Computed values

G0W0@ωB97X-D3(BJ)//ωB97X-D3(BJ) run on gaseous (SiH2O)3, name: cyclotrisiloxane finished: binding energy of occupied level 1 counted down from the HOMO, degenerate levels counted once = 11.3 eV, binding energy of occupied level 2 counted down from the HOMO, degenerate levels counted once = 12.1 eV, binding energy of occupied level 3 counted down from the HOMO, degenerate levels counted once = 12.8 eV, binding energy of occupied level 4 counted down from the HOMO, degenerate levels counted once = 14.2 eV, binding energy of occupied level 5 counted down from the HOMO, degenerate levels counted once = 14.3 eV, binding energy of occupied level 6 counted down from the HOMO, degenerate levels counted once = 15.6 eV
G0W0@ωB97X-D3(BJ)//ωB97X-D3(BJ) run on gaseous Sb(SH)2, name: bis(sulfanyl)antimony (remark: not checked against measurements) finished: binding energy of occupied level 1 counted down from the HOMO, degenerate levels counted once = 7.5 eV, binding energy of occupied level 2 counted down from the HOMO, degenerate levels counted once = 9.5 eV, binding energy of occupied level 3 counted down from the HOMO, degenerate levels counted once = 9.9 eV, binding energy of occupied level 4 counted down from the HOMO, degenerate levels counted once = 10.2 eV, binding energy of occupied level 5 counted down from the HOMO, degenerate levels counted once = 10.5 eV, binding energy of occupied level 6 counted down from the HOMO, degenerate levels counted once = 10.8 eV
G0W0@ωB97X-D3(BJ)//ωB97X-D3(BJ) run on gaseous Sc(OH)3, name: trihydroxoscandium (remark: not checked against measurements) finished: binding energy of occupied level 1 counted down from the HOMO, degenerate levels counted once = 10.9 eV, binding energy of occupied level 2 counted down from the HOMO, degenerate levels counted once = 11.3 eV, binding energy of occupied level 3 counted down from the HOMO, degenerate levels counted once = 11.5 eV, binding energy of occupied level 4 counted down from the HOMO, degenerate levels counted once = 15.9 eV, binding energy of occupied level 5 counted down from the HOMO, degenerate levels counted once = 16.4 eV, binding energy of occupied level 6 counted down from the HOMO, degenerate levels counted once = 29.5 eV
G0W0@ωB97X-D3(BJ)//ωB97X-D3(BJ) run on gaseous W(CO)(PH3), name: carbonyl(phosphine)tungsten (remark: not checked against measurements) finished: binding energy of occupied level 1 counted down from the HOMO, degenerate levels counted once = 6.4 eV, binding energy of occupied level 2 counted down from the HOMO, degenerate levels counted once = 6.9 eV, binding energy of occupied level 3 counted down from the HOMO, degenerate levels counted once = 7.1 eV, binding energy of occupied level 4 counted down from the HOMO, degenerate levels counted once = 7.1 eV, binding energy of occupied level 5 counted down from the HOMO, degenerate levels counted once = 7.2 eV, binding energy of occupied level 6 counted down from the HOMO, degenerate levels counted once = 7.4 eV
G0W0@ωB97X-D3(BJ)//ωB97X-D3(BJ) run on gaseous CrF2, name: chromium difluoride (remark: not checked against measurements) finished: binding energy of occupied level 1 counted down from the HOMO, degenerate levels counted once = 10.0 eV, binding energy of occupied level 2 counted down from the HOMO, degenerate levels counted once = 10.5 eV, binding energy of occupied level 3 counted down from the HOMO, degenerate levels counted once = 11.6 eV, binding energy of occupied level 4 counted down from the HOMO, degenerate levels counted once = 14.2 eV, binding energy of occupied level 5 counted down from the HOMO, degenerate levels counted once = 14.4 eV, binding energy of occupied level 6 counted down from the HOMO, degenerate levels counted once = 14.8 eV
G0W0@ωB97X-D3(BJ)//ωB97X-D3(BJ) run on gaseous Hf(OH), name: hydroxohafnium (remark: not checked against measurements) finished: binding energy of occupied level 1 counted down from the HOMO, degenerate levels counted once = 6.2 eV, binding energy of occupied level 2 counted down from the HOMO, degenerate levels counted once = 6.6 eV, binding energy of occupied level 3 counted down from the HOMO, degenerate levels counted once = 7.2 eV, binding energy of occupied level 4 counted down from the HOMO, degenerate levels counted once = 12.5 eV, binding energy of occupied level 5 counted down from the HOMO, degenerate levels counted once = 17.4 eV, binding energy of occupied level 6 counted down from the HOMO, degenerate levels counted once = 30.4 eV
G0W0@ωB97X-D3(BJ)//ωB97X-D3(BJ) run on gaseous SnH2(NMe2)2, name: bis(dimethylamido)dihydridotin finished: binding energy of occupied level 1 counted down from the HOMO, degenerate levels counted once = 8.2 eV
G0W0@ωB97X-D3(BJ)//ωB97X-D3(BJ) run on gaseous MoCp2Me2, name: bis(cyclopentadienyl)dimethylmolybdenum (remark: not checked against measurements) finished: binding energy of occupied level 1 counted down from the HOMO, degenerate levels counted once = 6.0 eV, binding energy of occupied level 2 counted down from the HOMO, degenerate levels counted once = 8.4 eV, binding energy of occupied level 3 counted down from the HOMO, degenerate levels counted once = 8.8 eV, binding energy of occupied level 4 counted down from the HOMO, degenerate levels counted once = 9.0 eV, binding energy of occupied level 5 counted down from the HOMO, degenerate levels counted once = 9.5 eV, binding energy of occupied level 6 counted down from the HOMO, degenerate levels counted once = 9.8 eV
G0W0@ωB97X-D3(BJ)//ωB97X-D3(BJ) run on gaseous WOF4, name: tetrafluorooxotungsten (remark: not checked against measurements) finished: binding energy of occupied level 1 counted down from the HOMO, degenerate levels counted once = 14.4 eV, binding energy of occupied level 2 counted down from the HOMO, degenerate levels counted once = 15.1 eV, binding energy of occupied level 3 counted down from the HOMO, degenerate levels counted once = 15.2 eV, binding energy of occupied level 4 counted down from the HOMO, degenerate levels counted once = 15.9 eV, binding energy of occupied level 5 counted down from the HOMO, degenerate levels counted once = 16.4 eV, binding energy of occupied level 6 counted down from the HOMO, degenerate levels counted once = 17.1 eV
G0W0@ωB97X-D3(BJ)//ωB97X-D3(BJ) run on gaseous RhCl(PF3)2, name: chlorobis(trifluorophosphine)rhodium (remark: not checked against measurements) finished: binding energy of occupied level 1 counted down from the HOMO, degenerate levels counted once = 9.3 eV, binding energy of occupied level 2 counted down from the HOMO, degenerate levels counted once = 9.7 eV, binding energy of occupied level 3 counted down from the HOMO, degenerate levels counted once = 10.2 eV, binding energy of occupied level 4 counted down from the HOMO, degenerate levels counted once = 10.6 eV, binding energy of occupied level 5 counted down from the HOMO, degenerate levels counted once = 11.6 eV, binding energy of occupied level 6 counted down from the HOMO, degenerate levels counted once = 11.7 eV
G0W0@ωB97X-D3(BJ)//ωB97X-D3(BJ) run on gaseous GeF2(OH)2, name: difluorodihydroxygermane finished: binding energy of occupied level 1 counted down from the HOMO, degenerate levels counted once = 13.4 eV, binding energy of occupied level 2 counted down from the HOMO, degenerate levels counted once = 14.2 eV, binding energy of occupied level 3 counted down from the HOMO, degenerate levels counted once = 15.3 eV, binding energy of occupied level 4 counted down from the HOMO, degenerate levels counted once = 15.6 eV, binding energy of occupied level 5 counted down from the HOMO, degenerate levels counted once = 16.2 eV, binding energy of occupied level 6 counted down from the HOMO, degenerate levels counted once = 17.1 eV
G0W0@ωB97X-D3(BJ)//ωB97X-D3(BJ) run on gaseous PtO3, name: platinum trioxide (remark: not checked against measurements) finished: binding energy of occupied level 1 counted down from the HOMO, degenerate levels counted once = 11.5 eV, binding energy of occupied level 2 counted down from the HOMO, degenerate levels counted once = 11.8 eV, binding energy of occupied level 3 counted down from the HOMO, degenerate levels counted once = 12.5 eV, binding energy of occupied level 4 counted down from the HOMO, degenerate levels counted once = 12.6 eV, binding energy of occupied level 5 counted down from the HOMO, degenerate levels counted once = 12.9 eV, binding energy of occupied level 6 counted down from the HOMO, degenerate levels counted once = 13.2 eV
G0W0@ωB97X-D3(BJ)//ωB97X-D3(BJ) run on gaseous Cu(PF3), name: (trifluorophosphine)copper (remark: not checked against measurements) finished: binding energy of occupied level 1 counted down from the HOMO, degenerate levels counted once = 6.3 eV, binding energy of occupied level 2 counted down from the HOMO, degenerate levels counted once = 9.6 eV, binding energy of occupied level 3 counted down from the HOMO, degenerate levels counted once = 10.0 eV, binding energy of occupied level 4 counted down from the HOMO, degenerate levels counted once = 10.2 eV, binding energy of occupied level 5 counted down from the HOMO, degenerate levels counted once = 13.9 eV, binding energy of occupied level 6 counted down from the HOMO, degenerate levels counted once = 16.6 eV
G0W0@ωB97X-D3(BJ)//ωB97X-D3(BJ) run on gaseous WO2F, name: fluorodioxotungsten (remark: not checked against measurements) finished: binding energy of occupied level 1 counted down from the HOMO, degenerate levels counted once = 10.3 eV, binding energy of occupied level 2 counted down from the HOMO, degenerate levels counted once = 12.0 eV, binding energy of occupied level 3 counted down from the HOMO, degenerate levels counted once = 13.0 eV, binding energy of occupied level 4 counted down from the HOMO, degenerate levels counted once = 13.3 eV, binding energy of occupied level 5 counted down from the HOMO, degenerate levels counted once = 13.9 eV, binding energy of occupied level 6 counted down from the HOMO, degenerate levels counted once = 14.3 eV
G0W0@ωB97X-D3(BJ)//ωB97X-D3(BJ) run on gaseous InBr2I, name: dibromoiodoindium finished: binding energy of occupied level 1 counted down from the HOMO, degenerate levels counted once = 10.4 eV
G0W0@ωB97X-D3(BJ)//ωB97X-D3(BJ) run on gaseous TaCl4, name: tantalum tetrachloride (remark: not checked against measurements) finished: binding energy of occupied level 1 counted down from the HOMO, degenerate levels counted once = 7.6 eV, binding energy of occupied level 2 counted down from the HOMO, degenerate levels counted once = 12.1 eV, binding energy of occupied level 3 counted down from the HOMO, degenerate levels counted once = 12.8 eV, binding energy of occupied level 4 counted down from the HOMO, degenerate levels counted once = 13.0 eV, binding energy of occupied level 5 counted down from the HOMO, degenerate levels counted once = 13.5 eV, binding energy of occupied level 6 counted down from the HOMO, degenerate levels counted once = 13.7 eV
G0W0@ωB97X-D3(BJ)//ωB97X-D3(BJ) run on gaseous SnH3(NiPr2), name: (diisopropylamido)trihydridotin finished: binding energy of occupied level 1 counted down from the HOMO, degenerate levels counted once = 7.9 eV
G0W0@ωB97X-D3(BJ)//ωB97X-D3(BJ) run on gaseous SnMe(NH2)3, name: triamido(methyl)tin finished: binding energy of occupied level 1 counted down from the HOMO, degenerate levels counted once = 9.2 eV
G0W0@ωB97X-D3(BJ)//ωB97X-D3(BJ) run on gaseous Ga(SiH3)3, name: tris(silyl)gallium finished: binding energy of occupied level 1 counted down from the HOMO, degenerate levels counted once = 9.3 eV
G0W0@ωB97X-D3(BJ)//ωB97X-D3(BJ) run on gaseous Mo(NtBu), name: (tert-butylimido)molybdenum (remark: not checked against measurements; a ground state's spin is unsure) finished: binding energy of occupied level 1 counted down from the HOMO, degenerate levels counted once = 5.8 eV, binding energy of occupied level 2 counted down from the HOMO, degenerate levels counted once = 7.0 eV, binding energy of occupied level 3 counted down from the HOMO, degenerate levels counted once = 8.1 eV, binding energy of occupied level 4 counted down from the HOMO, degenerate levels counted once = 10.4 eV, binding energy of occupied level 5 counted down from the HOMO, degenerate levels counted once = 12.5 eV, binding energy of occupied level 6 counted down from the HOMO, degenerate levels counted once = 12.8 eV
G0W0@ωB97X-D3(BJ)//ωB97X-D3(BJ) run on gaseous V(SH), name: (sulfanyl)vanadium (remark: not checked against measurements) finished: binding energy of occupied level 1 counted down from the HOMO, degenerate levels counted once = 7.0 eV, binding energy of occupied level 2 counted down from the HOMO, degenerate levels counted once = 7.8 eV, binding energy of occupied level 3 counted down from the HOMO, degenerate levels counted once = 8.0 eV, binding energy of occupied level 4 counted down from the HOMO, degenerate levels counted once = 8.1 eV, binding energy of occupied level 5 counted down from the HOMO, degenerate levels counted once = 9.0 eV, binding energy of occupied level 6 counted down from the HOMO, degenerate levels counted once = 9.8 eV
G0W0@ωB97X-D3(BJ)//ωB97X-D3(BJ) run on gaseous BH2(OEt), name: ethoxyborane finished: binding energy of occupied level 1 counted down from the HOMO, degenerate levels counted once = 11.6 eV, binding energy of occupied level 2 counted down from the HOMO, degenerate levels counted once = 11.9 eV, binding energy of occupied level 3 counted down from the HOMO, degenerate levels counted once = 12.7 eV, binding energy of occupied level 4 counted down from the HOMO, degenerate levels counted once = 14.1 eV, binding energy of occupied level 5 counted down from the HOMO, degenerate levels counted once = 14.3 eV, binding energy of occupied level 6 counted down from the HOMO, degenerate levels counted once = 15.3 eV
G0W0@ωB97X-D3(BJ)//ωB97X-D3(BJ) run on gaseous IrH(PF3), name: hydrido(trifluorophosphine)iridium (remark: not checked against measurements) finished: binding energy of occupied level 1 counted down from the HOMO, degenerate levels counted once = 7.9 eV, binding energy of occupied level 2 counted down from the HOMO, degenerate levels counted once = 8.4 eV, binding energy of occupied level 3 counted down from the HOMO, degenerate levels counted once = 9.4 eV, binding energy of occupied level 4 counted down from the HOMO, degenerate levels counted once = 10.1 eV, binding energy of occupied level 5 counted down from the HOMO, degenerate levels counted once = 12.9 eV, binding energy of occupied level 6 counted down from the HOMO, degenerate levels counted once = 14.1 eV
G0W0@ωB97X-D3(BJ)//ωB97X-D3(BJ) run on gaseous AlH2(SiMe3), name: dihydrido(trimethylsilyl)aluminium finished: binding energy of occupied level 1 counted down from the HOMO, degenerate levels counted once = 9.1 eV